According to DFT-r2SCAN, Fe3Sr2O5 (space group Cmmm) has a net magnetic moment μ of 1.12 μB per atom. According to HLE16, CuK2C2O6 (space group Fdd2) has a net magnetic moment μ of 0.09 μB per atom. At the DFT-HSE06 level, Sr4CrFeO6 (space group C2/m) (-1.6% uniaxial strain along [001]) shows a net magnetic moment μ of 0.17 μB per atom. According to HSE03, ErKS2 (space group P63/mmc) has a net magnetic moment μ of 0.75 μB per atom. According to DFT-HSE06, MoCuO4 (space group Cmcm) (under uniaxial strain of +2.4% in the [100] direction) has a net magnetic moment μ of 0.17 μB per atom. At the DFT-PBEsol level, VZr3O (space group Cmcm) (magnetic ordering: ferromagnetic) shows a net magnetic moment μ of 0.28 μB per atom. At the DFT-r2SCAN level, CuCo9WTi (space group R3m) (remark: doubtful) shows a net magnetic moment μ of 0.86 μB per atom. According to DFT-r2SCAN, Fe2Co9Pd (space group P3m1) (+2% uniaxial strain along [0001]) has a net magnetic moment μ of 1.77 μB per atom. At the TM level, Co7Pd (space group P-6m2) shows a net magnetic moment μ of 1.50 μB per atom. According to AM05, Ga4MnNi3La2 (space group P-4m2) has a net magnetic moment μ of 0.27 μB per atom. According to SCAN, CrCdKBr6 (space group P312) (-1% isotropic strain within the (0001) plane) has a net magnetic moment μ of 0.33 μB per atom. According to SOGGA, RuCaBa2Se6 (space group I4/m) has a net magnetic moment μ of 0.02 μB per atom.